First-principles data

According to EAM (force field), CoPt3Fe12 (P4/mmm, tetragonal) (remark: doubtful: it relaxed to a cell whose proportions differ from the given one's by over 8%) has a softest optical mode frequency at q = 0 (negative if unstable) of 83.49 cm^-1.